DFT results

When LaCr2SiGeC in P4mm is calculated with HISS, the electronic density of states near the Fermi level (within about 0.2 eV) is 0.217 states/eV per atom, the spin polarization ratio near the Fermi energy is 41.80 % and the highest spin moment of any atom is 2.627 μB.
We ran DFT-PBEsol on delafossite SmCuO₂ and found that its ΔEf is -2.19 eV per atom.
When CoPtSe₄ in C2/m, #12 is calculated with DFT (LDA), the electronic density of states near the Fermi level (within about 0.4 eV) is 0.466 states/eV per atom.
We ran optPBE-vdW on Mg₂InO₄ in I4/mmm, #139 and found that its electronic density of states near the Fermi level (within about 0.2 eV) is 0.867 states/eV per atom.
We ran DFT (r2SCAN) on HgZn3S4 in Amm2 (Ima2 order) and found that its V/N is 21.1 Å³/atom.
We ran DFT (r2SCAN) on LaHgPb in P6₃mc, #186 and found that its V/N is 29.2 Å³/atom.
When BaMg₃O₄ in Cmmm, #65 is calculated with DFT-PBEsol, the ΔEf is -2.36 eV per atom.
We ran mBJ on ZnLa₂PbO₆ in R3̄, #148 and found that its calculated minimum direct band gap is 2.624 eV.